Computed values

- amorphous Hf48Al40Zr12 oxide: r2SCAN+rVV10 (remark: a learned potential made the glass) c$_v$ (harmonic, 100 K) 0.134 J g⁻¹ K⁻¹, c$_v$ (harmonic, 150 K) 0.212 J g⁻¹ K⁻¹, c$_v$ (harmonic, 200 K) 0.277 J g⁻¹ K⁻¹, c$_v$ (harmonic, 250 K) 0.328 J g⁻¹ K⁻¹, c$_v$ (harmonic, 300 K) 0.366 J g⁻¹ K⁻¹, c$_v$ (harmonic, 400 K) 0.416 J g⁻¹ K⁻¹
- amorphous Ga$_{30}$Sn$_6$Te$_{64}$: r2SCAN+rVV10 (remark: a learned potential made the glass) ρ 5.454 g cm⁻³, Young's modulus 25.146 GPa, mean coordination number (MCN) 3.020, average nearest-neighbor bond length 2.716 Å, formation energy E$_f$ -0.233 eV/atom
- amorphous Hf57Mg43 oxide: r2SCAN+rVV10 (remark: a learned potential made the glass; this method failed its lab check; its conductivities tend to be low) Allen-Feldman thermal conductivity at 600 K 1.03 W m⁻¹ K⁻¹
- amorphous 67ZrO$_2$·21TiO$_2$·12HfO$_2$: r2SCAN+rVV10 (remark: a learned potential made the glass) ρ 5.664 g cm⁻³, Young's modulus 138.938 GPa, cation coordination number (mean) 6.375, average nearest-neighbor bond length 2.095 Å, formation energy E$_f$ -3.593 eV/atom
- an amorphous solid of 31.2% In2O3, 31.2% Ga2O3, 37.5% ZnO by moles: r2SCAN+rVV10 (remark: a learned potential made the glass) ρ 5.99 g cm⁻³
- amorphous Si$_{50}$C$_{50}$ (density 2.86 g/cm³): r2SCAN+rVV10 (remark: a learned potential made the glass) dielectric constant (electronic part) 8.60, total static dielectric constant 13.7
- amorphous Al$_{50}$N$_{50}$, Zn$_\text{Al}$, average over sites, Fermi level at the valence band maximum, relative to hcp Zn and fcc Al metals: r2SCAN (remark: the same calculation in HSE06 failed its lab check in oxides; a learned potential made the glass) defect formation energy (q = 0) 3.77 eV, defect formation energy (q = -1) 4.04 eV
- amorphous 50Ta$_2$O$_5$·26Bi$_2$O$_3$·24Nb$_2$O$_5$: r2SCAN+rVV10 (remark: a learned potential made the glass) c$_v$ (harmonic, 100 K) 0.139 J g⁻¹ K⁻¹, c$_v$ (harmonic, 150 K) 0.198 J g⁻¹ K⁻¹, c$_v$ (harmonic, 200 K) 0.243 J g⁻¹ K⁻¹, c$_v$ (harmonic, 250 K) 0.277 J g⁻¹ K⁻¹, c$_v$ (harmonic, 300 K) 0.302 J g⁻¹ K⁻¹, c$_v$ (harmonic, 400 K) 0.335 J g⁻¹ K⁻¹
- amorphous 42TiO$_2$·58TeO$_2$: r2SCAN+rVV10 (remark: a learned potential made the glass; this method failed its lab check; its conductivities tend to be low) Allen–Feldman thermal conductivity κ$_{AF}$ at 300 K 0.657 W m⁻¹ K⁻¹, thermal diffusivity at 300 K 0.297 mm²/s
- amorphous 38.9ZrO$_2$·29.2TiO$_2$·23.8HfO$_2$·8.1Y$_2$O$_3$: r2SCAN+rVV10 (remark: a learned potential made the glass; this method failed its lab check; its conductivities tend to be low) Allen–Feldman thermal conductivity κ$_{AF}$ at 300 K 0.948 W m⁻¹ K⁻¹, thermal diffusivity at 300 K 0.378 mm²/s
- amorphous Si53Na26Zr12Ti9 oxide: r2SCAN+rVV10 (remark: a learned potential made the glass; this method failed its lab check; its conductivities tend to be low) Allen–Feldman thermal conductivity κ$_{AF}$ at 300 K 0.725 W m⁻¹ K⁻¹, thermal diffusivity at 300 K 0.368 mm²/s
- amorphous 74.2HfO$_2$·25.8La$_2$O$_3$: r2SCAN+rVV10 (remark: a learned potential made the glass) ρ 8.028 g cm⁻³, Young's modulus 109.589 GPa, cation coordination number (mean) 6.636, average nearest-neighbor bond length 2.283 Å, formation energy E$_f$ -3.758 eV/atom